1. RuPt in P4/mmm, +5.4% shear strain between [100] and [001]: MACE-MPA-0 (machine-learned potential) (remark: without LO-TO splitting) top zone-centre optical mode 188 cm-1
2. RuCu3Al4 in P4/mmm: r2SCAN (remark: without LO-TO splitting) top zone-centre optical mode 420 cm-1
3. Hf2MoSb in P4/mmm, tetragonal: PBEsol (remark: without LO-TO splitting) top zone-centre optical mode 198 cm-1
4. AlYO3 in P21/m: r2SCAN (remark: without LO-TO splitting) top zone-centre optical mode 758 cm-1
5. Ga3Sc4Si5 in Cm, monoclinic: PET-OMat-S (machine-learned potential) (remark: without LO-TO splitting) top zone-centre optical mode 320 cm-1
6. CaO8Zn7 in P3m1, trigonal: rigid-ion Morse (force field) (remark: without LO-TO splitting) top zone-centre optical mode 686 cm-1
7. AlO4P in Cmcm, orthorhombic: r2SCAN (remark: without LO-TO splitting) top zone-centre optical mode 1210 cm-1
8. Cu3Hf in Pm-3m, cubic: optB88-vdW (remark: without LO-TO splitting) top zone-centre optical mode 178 cm-1